r2SCAN run on Ni4TiGeO8 (space group F-43m), element: O finished: energy to create one oxygen vacancy on a crystal facet = 2.47 eV
r2SCAN+U run on K3V3O8 (space group P-3m1, No. 164) finished: energy to create one oxygen vacancy on a crystal facet = 4.46 eV
r2SCAN+U run on MgMo2O4 (space group Fd-3m) finished: energy to create one oxygen vacancy on a crystal facet = 4.66 eV
r2SCAN run on Ti2V4O9 (space group P-3c1, No. 165), element: O, face: (0 1 2) finished: energy to create one oxygen vacancy on a crystal facet = 5.53 eV